First-principles data

Calculations on triclinic AgAlSiTe2Se2 (space group P1, #1) with r²SCAN yield a total energy minus that of the C2 configuration in which 100% of pairs are unlike of 10.53 meV per atom.
Calculations on monoclinic InScGe2O7 (space group C2, #5) (ordered C2 structure with 33% unlike-atom pairs) with r²SCAN yield a total energy minus that of the C2 configuration in which 100% of pairs are unlike of 1.871 meV per atom.
Calculations on monoclinic LaYSi2O7 (space group C2/c, #15) (ordered C2 structure with 33% unlike-atom pairs) with GGA-PBEsol yield a total energy minus that of the C2 configuration in which 100% of pairs are unlike of 20.26 meV per atom.
With HSE, we obtain for In2AlGaS4 (space group P1) (remark: doubtful: it includes the strain energy of another functional's geometry) a total energy minus that of the C2 configuration in which 100% of pairs are unlike of -0.517 meV per atom.
Calculations on monoclinic ordered SnS0.5Se0.5Te (space group C2, #5) (ordered C2 structure with 50% unlike-atom pairs) with HSE (remark: doubtful: it includes the strain energy of another functional's geometry) yield a total energy minus that of the C2 configuration in which 100% of pairs are unlike of 6.914 meV per atom.
With PET-OMAD-S (machine-learned potential), we obtain for monoclinic ordered KAl0.5Ga0.5Se2 (space group C2, #5) (ordered C2 structure with 33% unlike-atom pairs) a total energy minus that of the C2 configuration in which 100% of pairs are unlike of -0.028 meV per atom.